## PuEuBa2O6 (space group P2_1/c)
r2SCAN+U results
number of 6d electrons per plutonium atom in filled states: 1.7
centroid of the occupied Pu 6d PDOS (E_VBM = 0): -3.15 eV
number of 5f electrons per plutonium atom in filled states: 4.6
centroid of the occupied Pu 5f PDOS (E_VBM = 0): -1.70 eV
number of 2p electrons per oxygen atom in filled states: 4.9
centroid of the occupied O 2p PDOS (E_VBM = 0): -2.19 eV

## C15H26Br2N2Zn (space group P1)
r2SCAN+rVV10 results
number of 2p electrons per carbon atom in filled states: 3.0
centroid of the occupied C 2p PDOS (E_VBM = 0): -4.63 eV
number of 4p electrons per bromine atom in filled states: 5.7
centroid of the occupied Br 4p PDOS (E_VBM = 0): -1.01 eV